compound, space group, functional, elongation of the Wulff shape, flatness of the equilibrium crystal habit, fractional area of the dominant set of symmetry-equivalent faces on the Wulff polyhedron [%], weighted surface energy γ̄ (Wulff shape) [J/m^2], E_f of a 5 nm nanoparticle [eV per atom], sphericity of the Wulff shape
Li5TaO5, #12, r²SCAN, 1.59, 1.16, 34, 0.89, -2.456, 0.85